Computed values

formula, system, functional, remark, thermodynamic charge-state transition energy (+3/+2) from the valence band top of Al0.25Ga0.75N [eV]
N vacancy near the interface of Si3N4 on the polar faces of Al0.25Ga0.75N, "5.3 Å into the amorphous Si3N4 from interface 2, the N face, (000-1), of Al0.25Ga0.75N against Si3N4, at a site bonded to 3 Si", DFT (r2SCAN), one site in one model; a metastable level in HSE06; includes a wider rearrangement of the stack; not converged with the cell's size; the same calculation in HSE06 missed its lab check, 1.49